Calculated properties

crystal	space group	case	theory	result
Al$_{6}$C$_{13}$Ta$_{18}$	P-62m, #189	spin-restricted	r2SCAN	crystallographic density D$_{x}$ 12.35 g cm⁻³; cohesive energy (E$_{coh}$) 7.73 eV atom⁻¹; electronic density of states at the Fermi level N(E$_{F}$) 0.33 per eV per atom
Mg(CH$_{5}$N$_{3}$)$_{6}$(BH$_{4}$)$_{2}$	R-3, #148	-	r2SCAN+rVV10	crystallographic density D$_{x}$ 1.28 g cm⁻³; formation energy ΔE$_{cp}$ relative to the most competing phases 128 meV per atom; cohesive energy (E$_{coh}$) 3.92 eV atom⁻¹
Pr3Au4Si4	Immm	-	r2SCAN	crystallographic density D$_{x}$ 9.50 g cm⁻³; formation energy ΔE$_{cp}$ relative to the most competing phases -24 meV per atom; electronic density of states at the Fermi level N(E$_{F}$) 0.34 per eV per atom
YSeI	Pmmn	-	r2SCAN+rVV10	crystallographic density D$_{x}$ 4.65 g cm⁻³; formation energy ΔE$_{cp}$ relative to the most competing phases -10 meV per atom; cohesive energy (E$_{coh}$) 4.78 eV atom⁻¹
Sb$_{2}$Si$_{2}$Zr$_{5}$	Cmce, #64	-	r2SCAN	crystallographic density D$_{x}$ 6.67 g cm⁻³; formation energy ΔE$_{cp}$ relative to the most competing phases -14 meV per atom; cohesive energy (E$_{coh}$) 5.69 eV atom⁻¹; electronic density of states at the Fermi level N(E$_{F}$) 0.48 per eV per atom
Ac6IrO12	R-3	-	r2SCAN+rVV10	crystallographic density D$_{x}$ 8.75 g cm⁻³; formation energy ΔE$_{cp}$ relative to the most competing phases 15 meV per atom; cohesive energy (E$_{coh}$) 6.49 eV atom⁻¹
FeS$_{16}$Se$_{15}$Y$_{16}$	P1, #1	-	r2SCAN	crystallographic density D$_{x}$ 4.57 g cm⁻³; formation energy ΔE$_{cp}$ relative to the most competing phases 27 meV per atom; cohesive energy (E$_{coh}$) 5.19 eV atom⁻¹; electronic density of states at the Fermi level N(E$_{F}$) 0.01 per eV per atom
AgGa2AsSe2	I-4m2	-	r2SCAN+rVV10	crystallographic density D$_{x}$ 5.56 g cm⁻³; formation energy ΔE$_{cp}$ relative to the most competing phases 24 meV per atom; cohesive energy (E$_{coh}$) 3.40 eV atom⁻¹
LiMg$_{26}$Se$_{27}$	Fm-3m, #225	-	B3LYP	crystallographic density D$_{x}$ 4.04 g cm⁻³; formation energy ΔE$_{cp}$ relative to the most competing phases 141 meV per atom
Al$_{3}$Hf$_{3}$Ti$_{2}$	P6$_{3}$/mcm, #193	-	r2SCAN	crystallographic density D$_{x}$ 7.91 g cm⁻³; formation energy ΔE$_{cp}$ relative to the most competing phases 14 meV per atom; cohesive energy (E$_{coh}$) 5.29 eV atom⁻¹; electronic density of states at the Fermi level N(E$_{F}$) 0.86 per eV per atom
MoO$_{4}$Ta	Cmmm, #65	-	r2SCAN+U	crystallographic density D$_{x}$ 7.87 g cm⁻³; formation energy ΔE$_{cp}$ relative to the most competing phases 30 meV per atom
SiTe$_{4}$Y$_{5}$	I4/m, #87	-	r2SCAN+rVV10	crystallographic density D$_{x}$ 5.78 g cm⁻³; formation energy ΔE$_{cp}$ relative to the most competing phases 17 meV per atom; cohesive energy (E$_{coh}$) 5.16 eV atom⁻¹; electronic density of states at the Fermi level N(E$_{F}$) 0.48 per eV per atom